According to MACE-MPA-0 (machine-learned potential), neutral Zn on the Ti site (14-fold site) in titanium zinc nitride (Ti4ZnN2) in Cmcm, No. 63 (relative to the pure elements, supercell of 42 atoms) has a defect formation energy of 1.9 eV.

According to HISS+SOC, 1T-ZrTe2 in P-3m1 (remark: doubtful) has a density of states within about 0.4 eV of the Fermi energy of 0.144 states/eV per atom.

At the MS0 level, neutral C in an interstitial position in hafnium zirconium titanium nitride (Hf3Zr3TiN8) in R-3m, No. 166 (60-atom supercell) shows a density of states within about 0.4 eV of the Fermi energy of 0.184 states/eV per atom.

According to GGA-PBEsol, the (101) face of CoPt4Ni intermetallic in P4/mmm, No. 123 (10.5 Å thick film) has a surface energy of 2.3 J/m².

At the PET-OMat-S (machine-learned potential) level, a neutral Ga vacancy defect (site 1 of 2) in gallium aluminum nitride (Ga3AlN4) in Pmm2, No. 25 (relative to the pure elements, supercell of 32 atoms) shows a defect formation energy of 7.2 eV.

At the HSE level, a neutral Sb vacancy in Au5SiSb in P4/mmm (28-atom cell) shows a density of states within about 0.4 eV of the Fermi energy of 0.269 states/eV per atom.

At the HISS level, a freestanding sheet of hafnium niobium selenide (HfNb2Se6) in C2/m, No. 12 (1 ML) shows a computed energy gap of 0.0 eV.

According to r²SCAN, Mo5Ta3C4N4 in Cm, No. 8 has a density of states within about 0.4 eV of the Fermi energy of 0.317 states/eV per atom.

According to r²SCAN, S substituting for As (site 2 of 4) in Al3B3As4Sb2 in P3m1 (1 in 12) has a unit-cell parameter a of 3.846 Å, a c-axis lattice parameter of 18.93 Å, a mean distance between the dopant and its 4 nearest neighbours of 2.699 Å and a relative change in volume per atom of 1.185 %.

At the DFT-LDA level, the (010) face of cadmium zinc telluride (CdZnTe2) in Pmc2_1, No. 26 (7.7 Å thick film) shows an ionisation energy of 5.5 eV.

At the r2SCAN+D3(BJ) level, the (100) surface of InBi in P4/nmm (4.9 Å film) (remark: doubtful) shows a density of states within about 0.2 eV of the Fermi energy of 0.199 states/eV per atom.

At the PBEsol+DMFT level, lithium scandium titanium oxide (LiScTi2O6) in Pmc2_1, No. 26 shows a computed energy gap of 4.5 eV.